Simulation summary

(1 0 0)-oriented Ga1 Ge1 Ir2 La1 surface (No. 129), 6.3 Å thick film | rev-vdW-DF2 | E_vac − EF: 4.13 eV
(1 0 0)-oriented Nb8 Ni1 surface (No. 139), 14.3 Å thick film | DFT (r2SCAN) | E_vac − EF: 3.62 eV
(1 0 0)-oriented Be1 Ca2 N2 surface (No. 139), 7.0 Å thick film | r2SCAN+rVV10 | E_vac − EF: 2.72 eV
(0 0 1)-oriented Cu1 In4 surface (No. 125), 11.5 Å thick film | hybrid DFT (HSE06) | E_vac − EF: 3.84 eV
Pd8Al, (001) film, about 8 Å thick, with Ga for the outermost Al | DFT (r2SCAN) | E_vac − EF: 5.00 eV
Ca6Mg2N (Fm-3m), (111) surface, 5.9 Å film | DFT (r2SCAN) | E_vac − EF: 3.33 eV
(1 1 0)-oriented Ge1 In2 S1 Te2 surface (No. 107), 11.8 Å thick film | DFT (r2SCAN) (remark: doubtful) | E_vac − EF: 4.18 eV
(0 1 0)-oriented Cu1 La1 Ni1 Y1 surface (No. 38), 11.3 Å thick film | hybrid DFT (HSE06) | E_vac − EF: 3.09 eV
TiRhGe (P63/mmc), (11-20) surface, 8.6 Å film | DFT (LDA) | E_vac − EF: 4.75 eV
(0 1 0)-oriented ordered Hf1.5Zr0.5CN surface (No. 12), 8.1 Å thick film | DFT (r2SCAN) | E_vac − EF: 3.06 eV
(1 0 0)-oriented In1 Mg7 Sn2 surface (No. 139), 9.6 Å thick film | MS-B86bl | E_vac − EF: 3.50 eV
BiO2 (C2/c), (110) surface, 15.4 Å film | MS1 | E_vac − EF: 5.24 eV
(10-11)-oriented Co6 Ti7 surface (No. 166), 4.2 Å thick film | PBEsol+SOC (remark: doubtful: the result may owe much to the strain of another method's geometry) | E_vac − EF: 4.03 eV
(1 0 0)-oriented As2 Sr3 surface (No. 71), 13.7 Å thick film | WC | E_vac − EF: 2.97 eV
(1 1 1)-oriented L12 MnPd3 surface (No. 221), 4.4 Å thick film | hybrid DFT (HSE06) | E_vac − EF: 4.83 eV
(1 0 0)-oriented Cu5 Rh1 surface (No. 65), 5.5 Å thick film | hybrid DFT (HSE06) | E_vac − EF: 4.65 eV